We ran r2SCAN on RaSr2MgSi2O8 in P-3m1 and found that its NN Si–O separation is 1.61 Å, its NN Mg–O separation is 2.08 Å, its NN Sr–O separation is 2.43 Å and its NN Ra–O separation is 2.86 Å.
When Cs2NaCaBr5 in Cmc2_1 is calculated with r2SCAN+rVV10, the NN Na–Br separation is 2.73 Å, the NN Ca–Br separation is 2.89 Å and the NN Cs–Br separation is 3.45 Å.
When LiBa3Mo2O9 in P-3m1 is calculated with r2SCAN+U, the NN Mo–O separation is 1.86 Å, the NN Li–O separation is 2.18 Å and the NN Ba–O separation is 2.84 Å.
We ran r2SCAN on SrCaBiAmO6 in P-1 and found that its NN Am–O separation is 2.12 Å, its NN Bi–O separation is 2.29 Å, its NN Ca–O separation is 2.33 Å and its NN Sr–O separation is 2.50 Å.
When LuAsP4 in P2_1/m is calculated with r2SCAN, the closest P–P contact distance is 2.16 Å, the NN As–P separation is 2.32 Å and the NN Lu–P separation is 2.88 Å.
We ran r2SCAN+rVV10 on C16H11F3O in P-1 and found that its NN C–H separation is 1.08 Å, its NN C–O separation is 1.23 Å, its NN C–F separation is 1.33 Å and its closest C–C contact distance is 1.35 Å.
When PdCu2AgAu in C2/m is calculated with r2SCAN, the NN Pd–Cu separation is 2.61 Å, the NN Cu–Ag separation is 2.69 Å and the NN Cu–Au separation is 2.70 Å.
We ran r2SCAN on Sc4C2PH in Cmcm and found that its NN Sc–H separation is 2.01 Å, its NN Sc–C separation is 2.25 Å and its NN Sc–P separation is 2.62 Å.
When La2IrZnC in P4/mmm is calculated with r2SCAN, the NN Ir–C separation is 1.93 Å, the NN La–C separation is 2.69 Å and the NN La–Zn separation is 3.31 Å.
We ran r2SCAN+U on Tl2MgFeF6 in Immm and found that its NN Mg–F separation is 2.01 Å, its NN Fe–F separation is 2.09 Å and its NN Tl–F separation is 2.88 Å.
We ran r2SCAN on Pt14AgSb in Cmmm and found that its closest Pt–Pt contact distance is 2.72 Å and its NN Ag–Sb separation is 2.75 Å.
When Y4Ni3Pt in Pm is calculated with r2SCAN, the closest Ni–Ni contact distance is 2.51 Å, the NN Ni–Pt separation is 2.63 Å and the NN Y–Ni separation is 2.84 Å.